r²SCAN gives Pd2In(2 1 0) surface (Pnma, no. 62) a r²SCAN ΔE_ads(O) of 1.072 eV, a r²SCAN adsorption energy of OOH of 3.53 eV and a difference in adsorption energy (O minus OOH) at the r2SCAN level of -2.46 eV.